Q: What does transition-state theory on rev-vdW-DF2//r²SCAN+rVV10 give for the reaction HfCl4 → HfCl4* (between the inhibitors) at a full inhibitor layer of trimethoxy(propyl)silane (bound by Si(nPr)(OMe)3 + H* → SiC5H13O2* + CH4O; 2.0 per nm²) on amorphous TiO2 surface bearing 4.1 OH groups per nm² (1.46 nm² cell, gas at 10 Pa) (remark: not checked against measurements; from a constrained structure, not a true saddle; one patch of a glass that a learned potential made; the product can fall back, so it assumes a further step that takes 1 s; the top may be a constrained point on the way into the layer; with estimated vibrations)?
A: The log₁₀ of the net reaction rate per surface site (s⁻¹) at 150 °C, side reactions ignored is 1.2, the log₁₀ of the net reaction rate per surface site (s⁻¹) at 250 °C, side reactions ignored is -0.3 and the log₁₀ of the net reaction rate per surface site (s⁻¹) at 350 °C, side reactions ignored is -2.5.

Q: What does r²SCAN give for S(Si) in 4H-SiC (on the quasi-cubic site of Si, net spin 0 μB at charge 0 and 1 μB at charge -1, in a metastable form at charge 0) (remark: this method missed its lab check)?
A: The acceptor ionization energy (-/0) is 2.36 eV and the E_CBM - E(-/0) is 0.25 eV.

Task: estimate the r²SCAN+rVV10 result for tetraisopropoxohafnium adsorbed on amorphous Al2O3 surface bearing 7.2 OH groups per nm² (2.22 nm² cell) (remark: not checked against measurements; includes a surface proton's move; one patch of a glass that a learned potential made; the slab has a lower form).
Answer: molecular E_ads, negative for exothermic adsorption -2.81 eV

Q: What does rev-vdW-DF2//r²SCAN+rVV10 give for the reaction Ru(EtCp)(dmpd) → Ru(dmpd)* + EtCp* (Ru(EtCp)(dmpd) = (2,4-dimethylpentadienyl)(ethylcyclopentadienyl)ruthenium) at a full inhibitor layer of aniline (bound by aniline → C6H6N* + ½ H2; 4.5 per nm²) on bare TiN(100) surface (1.78 nm² cell) (remark: not checked against measurements; a structure isn't fully relaxed; a surface atom is drawn up, over an unknown barrier; from a constrained structure, not a true saddle; its electronic state is in doubt)?
A: The apparent activation energy relative to the separated reactants is 5.30 eV, the ΔE‡ (from the adsorbed state) is 5.78 eV and the shift of the transition-state energy by the inhibitor, inhibited less uninhibited surface, each at its best site is 4.68 eV.

Task: estimate the optB88-vdW//rev-vdW-DF2 result for N2H4(ads) → NH2NH(ads) + H(ads) on Mo(110) at a CH2CHCH2 precoverage of 2.7 nm⁻² (1.12 nm² cell) (remark: the same calculation in rev-vdW-DF2 missed its lab check on clean surfaces' barriers; any barrier to entering the layer is left out).
Answer: transition-state energy referenced to the vapour-phase reactant -0.55 eV

Q: What does LAK + Boltzmann transport with a constant mean free path give for NbRuP (Pnma) (r2SCAN structure, axes b < a < c) (remark: the same calculation in r2SCAN missed its lab check; so anisotropic that a polycrystal's value can lie far from the mean)?
A: The n_H(295 K) from the magnitude of the mean Hall coefficient is 4.93 ×10²² cm⁻³ and the ratio of Hall mobility to mean free path (in nm) at 295 K is 0.304 cm²/Vs.

Task: estimate the transition-state theory on rev-vdW-DF2//r²SCAN+rVV10 result for (dimethylamino)trimethylsilane adsorbed on wz-CoO(0001) with 5.7 bridging OH nm⁻², as a model of the native oxide on cobalt (1.40 nm² cell) (remark: not checked against measurements; this method nearly closes the oxide's gap).
Answer: E_a(molecular desorption, 250 °C) in the Arrhenius rate law 0.58 eV, log10 k_des (k_des in s⁻¹) for desorption of the intact molecule at 150 °C 10.7, log10 k_des (k_des in s⁻¹) for desorption of the intact molecule at 250 °C 12.0 and log10 k_des (k_des in s⁻¹) for desorption of the intact molecule at 350 °C 12.9

Task: estimate the HSE06 on r²SCAN geometries result for an In atom (bonded to 6 O; 2.77 Å from the defect) at interstitial H (charge +1; as a hydroxyl; nearest metals In at 2.4 Å, Ga at 2.7 Å, In at 2.7 Å, In at 2.8 Å and In at 2.9 Å) in amorphous InGaO_x (In/Ga = 3/1) (remark: such values missed their lab check, which had only other elements; a learned potential made the glass).
Answer: quadrupole coupling constant C_Q of ¹¹⁵In 379 MHz

Task: estimate the r²SCAN+rVV10 result for initially bare MgO(100), after adsorbing 2.8 HF per nm² (1.41 nm² cell) (remark: a rebuilt layer, which a real surface needn't reach; from a provisional projection).
Answer: ICOHP before modification, averaged over the intact back bonds between O and lifted surface Mg bound to 4 added F -1.41 eV and mean ICOHP per surviving Mg–O back bond on the modified surface (lifted surface Mg bonded to 4 of the added F atoms) -1.65 eV

Q: What does harmonic transition-state theory on rev-vdW-DF2 give for the surface step cyclo[CH(SiI3)CHCHCHCH]* → (Cp)* + SiI3* on the Ru/Si-terminated CsCl-type RuSi(110) surface (remark: this method missed its lab check on barriers)?
A: The log10(k_f/s⁻¹) at 200 °C is 6.9, the log10(k_f/s⁻¹) at 300 °C is 8.1, the log10(k_f/s⁻¹) at 400 °C is 9.0, the log10 k_b (s⁻¹ per site, unit coverages) at 300 °C is -6.0 and the log10 of the probability of reaction per surface impingement from the gas at 300 °C is 0.0.

Task: estimate the HSE06-D3(BJ)//r²SCAN+rVV10 result for the reaction Hf(hfac)* + 3 F* → Hf vacancy + HfF3(hfac)(g) at a top Hf atom (originally bonded to already come out onto the surface, 6.3 Å from its site, and has 6 F) on fluorinated m-HfO2(-111), F areal density 18.3 × 10¹⁴ cm⁻² (in a rebuilt form of the surface, 1.31 nm² cell) (remark: not checked against measurements; the surface has many rebuilt forms, and lower ones may exist; the surface is metastable, as it has a lower form).
Answer: etch product desorption energy 2.85 eV

Q: What does transition-state theory on HSE06-D3(BJ)//r²SCAN+rVV10 give for the etch step (*N)SiF3 + H2O(g) → *NH + SiF3(OH)(g) (H2O breaking the last Si-N back bond; once the site has reacted with 2 HF; the site also has a dative bond to *NH2) on Si3N4 (amorphous, surface NH2: 4.3 nm⁻², surface NH: 4.3 nm⁻²) (at the Si that starts bonded to F at 1.61, F at 1.61, F at 1.63, N at 1.73 and N at 2.15 Å, whose 1.73 Å bond breaks, 1.16 nm² cell) (remark: r2SCAN+rVV10 missed its lab check on barriers; its edge-sharing tetrahedra may be unusually reactive; one patch of a glass that a learned potential made; one site of one small amorphous model; the surface is metastable, as it has a lower form)?
A: The log₁₀ of the barrier-crossing rate (s⁻¹ per free site) from the gas phase at 25 °C and 1 Torr is -12.4, the log₁₀ of the barrier-crossing rate (s⁻¹ per free site) from the gas phase at 250 °C and 1 Torr is -6.6, the log₁₀ of the barrier-crossing rate (s⁻¹ per free site) from the gas phase at 600 °C and 1 Torr is -3.3, the log₁₀[k(25 °C)/s⁻¹] for reaction from the adsorbed complex is -8.6, the log₁₀[k(250 °C)/s⁻¹] for reaction from the adsorbed complex is -0.3 and the log₁₀[k(600 °C)/s⁻¹] for reaction from the adsorbed complex is 4.1.

Task: estimate the r²SCAN+rVV10 result for a free-standing (112) film of 8 cation layers cut from tetragonal (P42/nmc) ZrO2 (indexed on a 3.6 × 3.6 × 5.2 Å cell, with 3 NH3 taken up on each face per 37 Å² cell) (remark: not checked against measurements; it may have no barrier to the lower form; only metastable).
Answer: average bond length in cation layer 1 from the surface (averaged over both surfaces) 2.140 angstrom, average bond length in cation layer 2 from the surface (averaged over both surfaces) 2.154 angstrom, average bond length in cation layer 3 from the surface (averaged over both surfaces) 2.165 angstrom and average bond length in cation layer 4 from the surface (averaged over both surfaces) 2.153 angstrom

Task: estimate the transition-state theory on ωB97M-V//r²SCAN+rVV10 result for the reaction O-H* + Hf(NMe2)4 → O-Hf(NMe2)3* + HNMe2 (Hf(NMe2)4 = tetrakis(dimethylamido)hafnium) at a full inhibitor layer of butylphosphonic acid (bound by BuPO3H2 + OH* → PC4H10O3* + H2O; 3.4 per nm²), less one molecule per cell, on amorphous SiO2 surface bearing 4.1 OH groups per nm² (1.45 nm² cell, gas at 10 Pa) (remark: not checked against measurements; a higher saddle may lie on the way; an unconfirmed saddle; one patch of a glass that a learned potential made; the separated products may be too high; the slab has a lower form; with estimated vibrations).
Answer: log₁₀ of the net reaction rate per surface site (s⁻¹) at 150 °C, side reactions ignored 4.1, log₁₀ of the net reaction rate per surface site (s⁻¹) at 250 °C, side reactions ignored 4.1 and log₁₀ of the net reaction rate per surface site (s⁻¹) at 350 °C, side reactions ignored 3.9

Q: What does r²SCAN+rVV10 give for a cluster of 5 Ir atoms on a single layer of 1T-PtSe2 (lowest form found, unreacted with the surface) (remark: this method missed its lab check; rests on an intact structure that is metastable against reacting with the surface; the program warned about an electronic state)?
A: The energy gain per atom on clustering of isolated adatoms (positive if clustering is favorable) is 1.92 eV, the detachment energy of one atom to an isolated adatom is 2.86 eV, the formation energy per atom relative to the bulk metal is 2.78 eV, the per-atom atomisation energy of the adsorbed cluster into gas-phase atoms, leaving the clean slab is 4.80 eV and the dissociation energy into adsorbed 3-atom and 2-atom clusters is 4.16 eV.

Q: What does r²SCAN+rVV10 give for Ni_4 cluster on monolayer MoS2 (lowest heaped or upright form)?
A: The r_min(Ni-Ni) within the cluster is 2.33 angstrom, the shortest distance to a surface S atom is 2.11 angstrom, the sum of the Bader charges of the cluster atoms is 0.97 e, the total Hirshfeld spin moment of the cluster is 0.5 Bohr magnetons and the cluster–support adhesion energy, E_adh (gas-phase cluster fixed in the adsorbed geometry as reference, positive for binding) is 6.75 eV.

Task: estimate the r²SCAN result for an O atom (bonded to 4 Zn; 3.77 Å from the defect) at an O vacancy holding two H (charge +2; as one H on metal and a hydroxyl; the missing O was bonded to 1 Ga and 2 Zn; nearest metals Ga at 1.8 Å, Zn at 1.9 Å, Zn at 2.9 Å, Ga at 3.3 Å and Zn at 3.4 Å) in amorphous mixed oxide of indium, gallium and zinc in the atomic proportions 1:1:4 (remark: not checked against measurements; a learned potential made the glass; without the cell's charged background, about 0.2 eV higher per unit of positive charge; with the core hole its sign may differ).
Answer: initial-state O 1s binding energy relative to the average for oxygen in the defect-free film 0.37 eV and initial-state ΔBE(O 1s) vs. the same atom without the defect 0.28 eV

Task: estimate the r²SCAN-D4//ωB97X-D3(BJ) result for the gas-phase reaction e + InH(NH2)2 → NH2⁺ + InH(NH2) + 2e (remark: not checked against measurements).
Answer: thermodynamic threshold energy at 0 K 14.01 eV

Task: estimate the LC-ωPBE-D3(BJ)/SMD//B3LYP-D4 result for the wet-etch step in which HF in water breaks the In-N bond of the InN cluster model In(OH)2(H2O)-NH2 (3 further explicit waters, etchant at 1 mol/L, a path on which the metal first binds the new group) (remark: this method missed its lab check; includes the metal's uptake of water; the metal may hold too few waters).
Answer: ΔG_RC relative to isolated reactants (T = 25 °C) -26.0 kJ/mol, ΔG of TS1 for In-F bond formation at 25 °C with respect to the separate reactants -4.2 kJ/mol, relative Gibbs energy ΔG of the intermediate (bond uncleaved, incoming non-water group bound to the metal, 25 °C, separated reactants as zero) -34.3 kJ/mol, ΔG‡(TS2) with respect to the separated reactants for In–N bond scission at 25 °C 16.5 kJ/mol and Gibbs energy ΔG of the post-reactive complex relative to the reactants at infinite separation (25 °C) -7.1 kJ/mol

Q: What does optB88-vdW//r²SCAN+rVV10 give for H2O adsorbed on a full inhibitor layer of butylphosphonic acid (bound by BuPO3H2 → PC4H10O3* + ½ H2; 5.4 per nm²) on bare Cu(111) surface (1.48 nm² cell) (remark: r2SCAN+rVV10 missed its lab check on layers' densities and losses; includes a rearrangement of the surface)?
A: The molecular E_ads, negative for exothermic adsorption is 0.03 eV.

Task: estimate the transition-state theory on HSE06-D3(BJ)//r²SCAN+rVV10 result for the reaction HfCl4 → HfCl3* + Cl* at a full inhibitor layer of butylphosphonic acid (bound by BuPO3H2 + OH* → PC4H10O3* + H2O; 5.6 per nm²) on Cu2O(100) with 5.6 bridging OH per 100 Å² (model for the native oxide on copper) (1.43 nm² cell, gas at 10 Pa) (remark: not checked against measurements; a surface atom is drawn up, over an unknown barrier; from a constrained structure, not a true saddle; the final products' energy is unknown; with estimated vibrations).
Answer: log₁₀ of the net reaction rate per surface site (s⁻¹) at 150 °C, side reactions ignored -67.0, log₁₀ of the net reaction rate per surface site (s⁻¹) at 250 °C, side reactions ignored -54.2 and log₁₀ of the net reaction rate per surface site (s⁻¹) at 350 °C, side reactions ignored -45.5

Task: estimate the HSE06-D3//r²SCAN+rVV10 result for F adatom on H-terminated Ge(100)-(2×1) (one H per dimer atom) (coverage 0.78 per nm²) (remark: not checked against measurements; a bond of the surface opens).
Answer: E_ads (negative for stable adsorption) -2.98 eV and binding energy relative to ½ F2 (negative = more stable than ½ F2) -2.20 eV

Task: estimate the HSE result for Mg migration by the interstitial mechanism in Si2N2O (Cmc21) (path: the lowest for long-range travel along one line, charge +2) (remark: not checked against measurements).
Answer: migration energy 0.56 eV, pressure derivative of the migration barrier, dE_m/dP 9.7 Å^3, slope of migration energy vs. tensile biaxial strain in the (001) plane -121 meV/% and strain sensitivity of the diffusion (migration) barrier, ∂E_m/∂ε, uniaxial stress along [100], tension positive 36 meV/%

Q: What does B2GP-PLYP-D3(BJ)//ωB97X-D3(BJ) give for gaseous MoF5(NHtBu) (name: (tert-butylamido)pentafluoromolybdenum) (remark: not checked against measurements; the ion is at best metastable)?
A: The adiabatic ionization potential is 9.62 eV.

Task: estimate the LAK on r²SCAN geometries result for a Zn atom (bonded to 4 O at 1.93 to 2.09 Å) in amorphous mixed oxide of indium, gallium and zinc in the atomic proportions 5:1:6 (defect-free, quenched sample 3) (remark: such values missed their lab check; a learned potential made the glass).
Answer: ⁶⁷Zn quadrupolar coupling constant C_Q -17.5 MHz

Task: estimate the RPBE//rev-vdW-DF2 result for the dissociation of adsorbed CH3NCH into adsorbed CH3N and CH on the Al-terminated Al3Ti(110) surface.
Answer: activation barrier relative to the adsorbed reactant 0.65 eV

Task: estimate the ωB97M(2)//PBE0-D3(BJ) result for the gas-phase reaction PtCl2(PMe3)2 → PtCl2(PMe3) + PMe3 (remark: not checked against measurements).
Answer: enthalpy of bond dissociation at 298 K 216.4 kJ/mol

Q: What does GGA-PBEsol give for Nb_5 on 2D hexagonal BN (monolayer) (lowest form found, unreacted with the surface) (remark: the same calculation in r2SCAN+rVV10 missed its lab check)?
A: The energy gain per atom on clustering of isolated adatoms (positive if clustering is favorable) is 3.72 eV, the detachment energy of one atom to an isolated adatom is 4.75 eV, the formation energy per atom relative to the bulk metal is 2.86 eV and the dissociation energy into adsorbed 3-atom and 2-atom clusters is 3.94 eV.

Task: estimate the HSE06 on r²SCAN geometries result for a Ga atom (bonded to 5 O at 1.84 to 2.15 Å) in amorphous In-Ga-Zn oxide (In:Ga:Zn = 1:4:1) (defect-free, quenched sample 2) (remark: such values missed their lab check; a learned potential made the glass).
Answer: ⁷¹Ga NMR quadrupolar coupling parameter C_Q -20.5 MHz

Q: What does r²SCAN give for an In atom (bonded to 5 O; 2.77 Å from the defect) at interstitial H (charge -1; as a hydroxyl; nearest metals Zn at 2.4 Å, In at 2.7 Å, Ga at 2.7 Å, Zn at 2.7 Å and In at 2.8 Å) in amorphous mixed oxide of indium, gallium and zinc in the atomic proportions 1:3:2 (remark: such values missed their lab check, which had only other elements; a learned potential made the glass; metals trap two of the electrons, and in HSE06 such forms are almost never as stable as charge +1; includes a lasting rearrangement of the glass)?
A: The quadrupole coupling constant C_Q of ¹¹⁵In is 290 MHz and the η (EFG) is 0.72.

Q: What does r²SCAN give for Mn substituting for Al at the Σ5 (210)[001] symmetric tilt grain boundary in L12 Al3Sc (one solute atom per 1.12 nm²) (remark: not checked against measurements)?
A: The Rice-Wang strengthening energy per solute atom (positive = strengthening, negative = embrittling), solute in its most stable site on either fracture surface is 0.55 eV, the change in work of separation per area, solute in the most favourable surface site on either side of the fracture is 0.08 J m-2 and the surface segregation energy from a substitutional site in bulk Al3Sc, solute at its most stable site on either fracture surface (negative if bound) is -0.02 eV.

Task: estimate the r²SCAN result for an O atom (bonded to 4 Zn; 2.77 Å from the defect) at an O vacancy holding two H (charge 0; as two H on metals; the missing O was bonded to 2 Ga and 1 Zn; nearest metals Ga at 1.8 Å, Zn at 2.0 Å, Zn at 2.5 Å, Zn at 2.6 Å and Zn at 3.5 Å) in amorphous GaZnO_x (Ga/Zn = 1/2) (remark: such values missed their lab check; a learned potential made the glass; includes a lasting rearrangement of the glass).
Answer: oxygen-17 quadrupolar coupling C_Q 2.55 MHz and η (EFG) 0.05